DFT results

Compound, Space group, Case, Theory, Remark, Result
TiRu2Ge, "Fm-3m, no. 225", shear strain of +3.6% between the [110] and [001] directions, DFT-PBEsol, without LO-TO splitting, highest optical phonon frequency at Γ 252 cm-1
RbPF6, "C2/m, no. 12", -, DFT-PBEsol, -, D_calc 2.968 g/cm^3; ⟨dNN⟩ 1.788 Å; a 8.911 Å; b 5.814 Å; unit-cell edge length c 5.933 Å; conventional-cell β 123.0 degrees
InAl4P4Sb, R3m, +3% uniaxial strain along [11-20], DFT-PBEsol, -, atomic volume 23.3 Å³ per atom
Ca4Zn, "I4/mmm, no. 139", with the lattice vectors of Sr4Zn, hybrid DFT (HSE06), -, lowest zone-center optical phonon frequency (negative if imaginary) 46.04 cm-1
CdPb3S3Se, "R3m, no. 160", -, r2SCAN+rVV10, -, mh* (harmonic average over directions) 0.691 mₑ
W3Te5Se, "Cm, no. 8", -, optB88-vdW, -, formation energy per atom -0.12 eV per atom
MoSi2-type Au2Al, I4/mmm, "+1% biaxial strain in the (001) plane, other dimensions held", PBEsol+SOC, -, lowest zone-center optical phonon frequency (negative if imaginary) 88.17 cm-1
CaBePH, P3m1, -, r2SCAN+D3(BJ), doubtful: it includes the strain energy of another functional's geometry, formation energy per atom -0.92 eV per atom